Computed values

α-SnO (P4/nmm) by PBE+D3(BJ) -> enthalpy of formation -1.35 eV/atom; vs observed: formation enthalpy -280.7 kJ/mol (298 K)
InAlAsSb (R3m, No. 160) by MACE-MPA-0 (machine-learned potential) -> enthalpy of formation -0.18 eV/atom